Simulation summary

formula, system, theory, remark, result
clean W(110) surface, "reaction MoOCl4 → MoOCl3* + Cl*, 10 Pa gas pressure, 1.13 nm² cell", transition-state theory on r²SCAN+rVV10, this method missed its lab check on sticking probabilities; an upper limit; no saddle was found, log10 of the reaction probability per collision (250 °C) 0.0
pristine TiN(100), "reaction [C6H13S]* + MoO2Cl2 → Cl* + [C6H13S]MoO2Cl at a full inhibitor layer of hexanethiol (bound by HexSH → C6H13S* + ½ H2; 5.6 per nm²), 10 Pa gas pressure, 1.78 nm² cell", transition-state theory on optB88-vdW//r²SCAN+rVV10, "not checked against measurements; from a constrained structure, not a true saddle; the top may be a constrained point on the way into the layer; with estimated vibrations", log10 of the reaction probability per collision (400 °C) -18.3
clean Mo(110) surface, "reaction InMe3 → InMe2* + Me* (InMe3 = trimethylindium) at a full inhibitor layer of aniline (bound by aniline → C6H6N* + ½ H2; 2.6 per nm²), less one molecule per cell,, 10 Pa gas pressure, 1.54 nm² cell", transition-state theory on rev-vdW-DF2//r²SCAN+rVV10, not checked against measurements; an upper limit; with estimated vibrations, log10 of the reaction probability per collision (250 °C) 0.0